Simulation summary

4H-SiC, doped with 10^20.1 cm⁻³ Al, grown at 1600 °C with anion share 1 and 10^0 bar of hydrogen was studied in VASP (PBEsol with hybrid band edges) (remark: hydrogen from H2 or its compound with the anion, whichever gives it the lower chemical potential), where its log₁₀(p/cm⁻³) equals 17.44, its log10 of the number of compensating elementary charges per cm³ equals 18.18 and its chemical potential excess over saturation equals 0.385 eV.